First-principles data

MgCd<sub>24</sub>Be<sub>7</sub>Se<sub>32</sub> in P-43m, No. 215 by HSE06 => theoretical energy gap 2.10 eV
pyroxene-type BiGaO<sub>3</sub> by r²SCAN, at 300 K with vibrations => vibrationally corrected r²SCAN volume at 300 K 14.03 Å^3/atom
tetragonal PrIr₂Zn₉ in I4₁/amd, (110) facet by the study of adsorption in HSE06+D4 (starting from r²SCAN's structures) => OH adsorption energy (HSE06+D4) -1.11 eV, Cl adsorption energy (HSE06+D4) -1.98 eV, E<sub>ads</sub>(Cl) − E<sub>ads</sub>(OH) (HSE06+D4) -0.87 eV
YSiSe<sub>3</sub> in P2<sub>1</sub>/c, No. 14, start: r²SCAN by GW (G0W0@r²SCAN) => theoretical energy gap 3.08 eV
double perovskite Sr<sub>2</sub>AlTaO<sub>6</sub> in Fm-3m, No. 225 by r²SCAN+rVV10 (remark: with most of the surface rearranged) => elongation of the equilibrium crystal shape 1, equilibrium crystal shape (ECS) flatness 1, mean specific surface energy of the Wulff polyhedron 1.70 J/m², formation energy of a 5-nanometer particle -3.287 eV atom⁻¹, equilibrium morphology sphericity 0.961
ordered Hg<sub>0.2</sub>Cd<sub>0.8</sub>Se in R3m, No. 160 by r²SCAN+rVV10 => average volume per atom 28.5 Å^3/atom
KAlO<sub>2</sub> in I-42d, No. 122 by r²SCAN+rVV10 => magnetic moment 0.00 μB per atom
LuHfN<sub>2</sub> in I4<sub>1</sub>/amd, No. 141 by r²SCAN => magnetic moment 0.00 μB per atom